First-principles data

bixbyite Y2O3(111) with 3.1 bridging OH nm⁻², after Cl substitution of 1.0 OH nm⁻², in-plane supercell area: 1.94 nm2 / r²SCAN+rVV10 (remark: from a provisional projection) / mean Cl-Y ICOHP (added Cl bonded to 3 Y): -1.97 eV / mean Cl-Y bond order ICOBI (added Cl bonded to 3 Y): 0.29